DFT results

When cubic NaBa4B3N6 (Im-3m, cubic) is calculated with DFT (PBEsol), the bulk modulus is 69 GPa.

We ran DFT (PBEsol) on Ti5WAlSnO (Pmn21) and found that its bulk modulus is 158 GPa.

We ran r2SCAN meta-GGA on B33 HfNi (Cmcm, orthorhombic) and found that its bulk modulus is 162 GPa.

We ran r²SCAN+U+rVV10 on monoclinic NiTc2O8 (C2/m, monoclinic) and found that its bulk modulus is 24 GPa.

We ran r2SCAN meta-GGA on LuWO4Cl (P4/nmm) and found that its bulk modulus is 54 GPa.

When tetragonal MoSiO5 (P4/n, tetragonal) is calculated with r²SCAN+U, the bulk modulus is 40 GPa.

We ran r2SCAN meta-GGA on tetragonal Ca2GaPN4 (I-4, tetragonal) and found that its bulk modulus is 135 GPa.

When NiHg2S (R3m) is calculated with r2SCAN meta-GGA, the bulk modulus is 45 GPa.